First-principles data

tetragonal AgPdY<sub>2</sub> in P4/mmm, #123, (110) surface, 9.9 Å thick film by r2SCAN+rVV10 (remark: doubtful) => DOS within ~0.2 eV of E<sub>F</sub> 0.634 states/eV per atom
cubic FeCo in Pm-3m, #221, (110) surface, 5.9 Å thick film by HSE12s => DOS within ~0.2 eV of E<sub>F</sub> 0.118 states/eV per atom, spin polarization around the Fermi energy 60.72 %, maximum site-projected spin moment 3.479 μB
rhombohedral Zn<sub>4</sub>Cu<sub>2</sub>Mg in R-3m, #166, (10-11) surface, 10.8 Å thick film by WC (remark: doubtful: the cells may differ in a second way, such as a distortion that only some of them made, so their differences needn't come from the stated change) => DOS within ~0.2 eV of E<sub>F</sub> 0.292 states/eV per atom
CaSc4Zn5 in P4/mmm, (101) surface, 6.6 Å film by HISS => DOS within ~0.2 eV of E<sub>F</sub> 0.599 states/eV per atom
Ba3Au2Ge4 in C2/m, (110) surface, 8.3 Å film by r2SCAN+SOC => DOS within ~0.2 eV of E<sub>F</sub> 0.553 states/eV per atom
tetragonal Ag<sub>4</sub>LaBa<sub>3</sub> in P4/mmm, #123, (110) surface, 13.9 Å thick film by DFT (r2SCAN) => DOS within ~0.2 eV of E<sub>F</sub> 0.968 states/eV per atom
tetragonal InCuAu in I4/mmm, #139, (001) surface, 13.6 Å thick film by DFT (PBEsol) => DOS within ~0.2 eV of E<sub>F</sub> 0.317 states/eV per atom
tetragonal RuSc<sub>4</sub>Mg<sub>3</sub> in P4/mmm, #123 by r2SCAN+SOC => DOS within ~0.2 eV of E<sub>F</sub> 0.599 states/eV per atom